First-principles data

At the TM level, ScMn3Pb2 (P-3m1) (remark: not the ground state; doubtful: it includes the strain energy of another functional's geometry) shows a ΔE_mix vs. P63/mmc Sc2Pb and P63/mmc Mn2Pb of -26.76 meV/atom.